Formula	Space group	System	Functional	Remark	Result	observed
AgInSn	Cm, No. 8	-	PBE	doubtful	mean Fermi velocity 10.10 10⁵ m/s	-
Bi₂Te₂Se	R3m, No. 160	sheet, 1L	RPBE+D3	-	cleavage energy 0.32 J/m2	-
CoPd	P6̄m2, No. 187	(112̄0)-oriented surface, 8.0 Å thick	PBEsol	-	density of states within about 0.2 eV of the Fermi level 1.223 states/eV per atom; spin polarisation near the Fermi level -75.18 %; largest spin moment on one atom 2.017 μB	-
Sn₂GeSi	R3m, No. 160	neutral V_Ge, 28-atom supercell	PBEsol	doubtful	net spin moment of the cell 0.499 μB; largest spin moment on one atom 0.091 μB	-
1T-HfSe2	P-3m1	sheet, 1 layer	PBE+D3(BJ)	-	formation energy -1.23 eV/atom	-
Fe	Fm3̄m, No. 225	(111)-oriented surface, 5.9 Å thick	PBEsol	doubtful	density of states within about 0.2 eV of the Fermi level 1.637 states/eV per atom	-
Nb₂TaCN₂	I4mm, No. 107	(110)-oriented surface, 6.6 Å thick	PBEsol	-	surface energy 1.65 J/m2	-
MgZnO₂	R3̄m, No. 166	(101̄0)-oriented surface, 5.2 Å thick	PBE	doubtful: it includes the strain energy of another functional's geometry	surface energy 1.56 J/m2	-
ZrSSe	-	neutral V_S in a sheet, relative to the pure elements, supercell of 36 atoms	PET-OMat-S (machine-learned potential)	-	formation energy 2.38 eV	-
LiAg2	P-3m1	neutral Ag vacancy, 27-atom cell, Li-rich	PBE	doubtful	formation energy 0.65 eV	-
Cd3SeTe2	P3m1	neutral Te vacancy (site 2 of 4), 36-atom cell	PBE0@PBE	-	computed widest gap near the Fermi level 1.821 eV; computed gap between filled and empty levels 1.821 eV	-
GaSb	Pa-3	(001) surface, 7.5 Å film	LDA	-	electron affinity 4.12 eV	GaSb (F-43m): electron affinity = 4.06 eV (approximate value)
Ag	-	Ba_Ag, 12.5% Ba doping	TPSS	doubtful: the average over energy may be far from the value at the Fermi level itself, and can even change the other way	density of states within about 0.4 eV of the Fermi level 0.318 states/eV per atom	-
PbSnSe₂	P1, No. 1	neutral Se_Pb (site 3 of 3), relative to the pure elements, supercell of 24 atoms	PET-OMAD-S (machine-learned potential)	-	formation energy 1.92 eV	-
CdAl₂HfO₆	P3̄m1, No. 164	-	PBE	doubtful	hole mass (harmonic mean over directions) 2.151 m_e	-
ZrTe₂	P3̄m1, No. 164	-	LDA	-	density of states within about 0.2 eV of the Fermi level 0.345 states/eV per atom; mean Fermi velocity 5.395 10⁵ m/s	-
NiAgAl₂	R3m, No. 160	(112̄0)-oriented surface, 8.6 Å thick	r2SCAN	-	work function 4.24 eV	-
WMo3C4	Imm2	Ta substituting for W, 1 in 4	r2SCAN	-	density of states within about 0.4 eV of the Fermi level 0.215 states/eV per atom	-
ZrTa2C3	P-3m1	neutral C vacancy (site 3 of 4), 36-atom cell, from the pure elements	PBEsol	-	formation energy 0.92 eV	-
CuAu-ordered InGaP₂	-	neutral V_Ga, 32-atom supercell	PBE	-	mean outward shift of the defect site's first shell of neighbours -0.119 Å; largest shift of a host atom 0.163 Å	-
V3Co2NiSi3	P3m1	Zn substituting for Ni, 1 in 4	MACE-MPA-0 (machine-learned potential)	-	substitution energy 1.57 eV	-
CaBaS₂	R3̄m, No. 166	(112̄0)-oriented surface, 4.2 Å thick	HSE06@PBE	-	electron affinity 1.50 eV	-
NbWMoSi₆	Fmm2, No. 42	neutral V_Si (next to 1 Mo, 3 Nb, 5 Si and 1 W), 27-atom supercell	PBEsol	doubtful: the average over energy may be far from the value at the Fermi level itself, and can even change the other way	density of states within about 0.4 eV of the Fermi level 0.384 states/eV per atom	-
Pb4Te2SSe	Pmmm	-	SevenNet-0 (machine-learned potential)	-	formation energy -0.45 eV/atom	-
HfZr₂N₃	Immm, No. 71	(001)-oriented surface, 9.6 Å thick	PET-OMat-S (machine-learned potential)	-	surface energy 2.13 J/m2	-
Re2Cr	P-3m1	(0001) surface, 13.1 Å film	PBEsol	doubtful	work function 5.13 eV	-
LaFeSi	P4/nmm	neutral Fe interstitial, 24-atom cell, from the pure elements	r2SCAN	-	formation energy 2.32 eV	-
K2TaNbO6	Fm-3m	neutral Ta vacancy, 40-atom cell	PBE	doubtful: the moment doesn't fit the electron count, so bands are partly filled on this k-mesh	net spin moment of the cell 4.699 μB; largest spin moment on one atom 0.533 μB	-
tetragonal scheelite BiVO₄	I4₁/a, No. 88	(001)-oriented surface, 8.7 Å thick	LDA+U	-	electron affinity 5.03 eV	-
AgInGe2O6	R-3	(11-20) surface, 7.8 Å film	HSE06@PBE	-	computed band gap 2.52 eV	-
Ga₄P₃As	Amm2, No. 38	-	GW (G₀W₀@PBEsol)	-	computed band gap 1.86 eV	GaP0.75As0.25 (alloy, F-43m): band gap = 2.12 eV (300 K, indirect, single-crystal epitaxial film, optical measurement)
Sn₂Ge₃	Cm, No. 8	In_Ge (site 6 of 6), site fraction 1/18	optB88-vdW	doubtful: it includes the strain energy of another functional's geometry	substitution energy 0.37 eV	-